With r2SCAN meta-GGA, we obtain for CN|Ge2|H at −1.7% strain with 25×10¹² electrons per cm² a Stark shift ΔE$_{g}$ of 10 meV, a V$_{g}$ of -0.944 V and a capacitive effective thickness of 1.83 nm.

With HSE06 hybrid DFT, we obtain for CsLaSe$_{2}$ (cesium lanthanum selenide) (R$\bar{3}$m) a calculated lowest direct bandgap of 3.24 eV.